[PBE0-D3(BJ)/SMD//B3LYP-D4] SiF3-Si(SiH3)2GeH3/F⁻ etch reaction (SiGe cluster model, Si-Si bond breaking, aqueous), 3 additional explicit water molecules, 1 M etchant, associative mechanism (remark: this method missed its lab check; the vibrations don't confirm a saddle): maximum Gibbs energy rise from the reactants or any minimum to a later transition state at 25 °C = 44.1 kJ/mol, per-bond log10 TST rate (rate in s⁻¹) for 1 M etchant at T = 25 °C = 5.1
[ωB97M-V/C-PCM//B3LYP-D4] Si–O scission (cluster: Si(CH3)2(OH)-OSi(OH)3, model for: low-k SiCOH, etchant: aq. H3PO4 with H3O⁺), 3 additional explicit water molecules, 1 M preassociated etchant, direct pathway without an adduct, not the lowest pathway found (remark: this method missed its lab check): maximum Gibbs energy rise from the reactants or any minimum to a later transition state at 25 °C = 113.1 kJ/mol
[ωB97M-V/C-PCM//B3LYP-D4] Si–O scission in Si(OH)3-OH by H3PO4(aq), 6 additional explicit water molecules, 1 M etchant, associative mechanism (remark: this method missed its lab check): maximum Gibbs energy rise from the reactants or any minimum to a later transition state at 25 °C = 71.3 kJ/mol, per-bond log10 TST rate (rate in s⁻¹) for 1 M etchant at T = 25 °C = 0.3
[LC-ωPBE-D3(BJ)/SMD//B3LYP-D4] H3PO4-promoted aqueous hydrolysis of the Si–H bond in a Si(SiH3)2F-H cluster representing silicon, 3 additional explicit water molecules, 1 M etchant, associative mechanism (remark: this method missed its lab check): maximum Gibbs energy rise from the reactants or any minimum to a later transition state at 25 °C = 86.6 kJ/mol, per-bond log10 TST rate (rate in s⁻¹) for 1 M etchant at T = 25 °C = -2.4
[ωB97M-V/SMD//B3LYP-D4] hydrolytic cleavage of the Si–N bond of Si(NH2)2-NH in the cyclic silicon nitride cluster Si(NH2)2NH(SiH2NH)3 by aqueous acid (H3O⁺), 3 extra explicit H2O, [etchant] = 1 M, second alternative to the lowest path found, associative (remark: this method missed its lab check; ωB97M-V's Si-N barriers are far below those from measured etch rates): maximum Gibbs energy rise from the reactants or any minimum to a later transition state at 25 °C = 72.2 kJ/mol
[r2SCAN-D4/SMD//B3LYP-D4] Ti–N bond breaking by HF(aq) aided by H3O⁺(aq) at an oxidized titanium nitride surface (cluster model: Ti(OH)3-NH2), microsolvated by 3 additional waters, etchant at 1 mol L⁻¹ with its components already associated, alternative to the lowest-energy path found, new group first adds to the metal (remark: this method missed its lab check; the metal has fewer neighbors than in many solids, so may react far more easily than its film; the metal may hold too few waters; ωB97M-V's barriers on metals are below measured ones): maximum Gibbs energy rise from the reactants or any minimum to a later transition state at 25 °C = 39.9 kJ/mol
[ωB97M-V/SMD//B3LYP-D4] scission of the In-O linkage in In(OH)2(H2O)-OGa(OH)2(H2O), a cluster model for an oxide containing In, Ga, Zn or Sn such as IGZO or ITO, by H3PO4 in water, extra explicit waters: 3, etchant: 1 M, path: new group binds to the metal first (remark: this method missed its lab check; the metal has fewer neighbors than in many solids, so may react far more easily than its film; the metal may hold too few waters; ωB97M-V's barriers on metals are below measured ones; forms with a further bridge, which can be much lower, were left out): maximum Gibbs energy rise from the reactants or any minimum to a later transition state at 25 °C = 43.6 kJ/mol, per-bond log10 TST rate (rate in s⁻¹) for 1 M etchant at T = 25 °C = 5.1
[ωB97M-V/C-PCM//B3LYP-D4] aqueous GaCl2(H2O)-OGa(OH)2(H2O) + HCl reaction (Ga–O cleavage, Ga2O3 cluster model), 3 additional explicit water molecules, 1 M preassociated etchant, incoming ligand binds to the metal first (remark: this method missed its lab check; the metal has fewer neighbors than in many solids, so may react far more easily than its film; the metal may hold too few waters; ωB97M-V's barriers on metals are below measured ones; forms with a further bridge, which can be much lower, were left out): maximum Gibbs energy rise from the reactants or any minimum to a later transition state at 25 °C = 35.6 kJ/mol, log10 of the pseudo-first-order Eyring rate constant per bond in s⁻¹ at 25 °C and 1 mol/L preassociated etchant = 6.5
[ωB97M-V/C-PCM//B3LYP-D4] cleavage of the Ga–O bond in the Ga(OH)2(H2O)–OZn(OH)(H2O)2 cluster (a model of In, Ga, Zn or Sn oxide, e.g. IGZO or ITO) by aqueous HF, extra explicit waters: 3, etchant: 1 M, path: new group binds to the metal first (remark: this method missed its lab check; the metal has fewer neighbors than in many solids, so may react far more easily than its film; the metal may hold too few waters; ωB97M-V's barriers on metals are below measured ones; forms with a further bridge, which can be much lower, were left out): maximum Gibbs energy rise from the reactants or any minimum to a later transition state at 25 °C = 36.7 kJ/mol, per-bond log10 TST rate (rate in s⁻¹) for 1 M etchant at T = 25 °C = 6.4
[ωB97M-V/SMD//B3LYP-D4] oxidation of the Ge–Si linkage in the SiGe model compound Ge(SiH3)(OH)F–SiH3 with AcOOH in H2O, 3 additional explicit water molecules, 1 M etchant, stepwise oxidation, alternative to the lowest pathway found (remark: this method missed its lab check; ωB97M-V's barriers for Ge and SiGe are far above those from measured etch rates): maximum Gibbs energy rise from the reactants or any minimum to a later transition state at 25 °C = 76.4 kJ/mol
[ωB97M-V/C-PCM//B3LYP-D4] aqueous cleavage of the Si-O bond of SiF-O at a corner of the cage Si4O6, whose other corners bear H (a cluster model of SiO2) by water (helped by H3PO4), with 3 extra explicit water molecules and 1 M etchant, via an associative route other than the lowest route identified (remark: this method missed its lab check): maximum Gibbs energy rise from the reactants or any minimum to a later transition state at 25 °C = 51.6 kJ/mol
[r2SCAN-D4/SMD//B3LYP-D4] reaction of the HF2⁻ anion with In(OH)F(H2O)–OIn(OH)2(H2O) (model compound for In2O3) that cleaves the In–O linkage in water, extra explicit waters: 3, etchant: 1 M, path: new group binds to the metal first (remark: this method missed its lab check; the metal has fewer neighbors than in many solids, so may react far more easily than its film; the metal may hold too few waters; ωB97M-V's barriers on metals are below measured ones; forms with a further bridge, which can be much lower, were left out): maximum Gibbs energy rise from the reactants or any minimum to a later transition state at 25 °C = 42.1 kJ/mol, per-bond log10 TST rate (rate in s⁻¹) for 1 M etchant at T = 25 °C = 5.4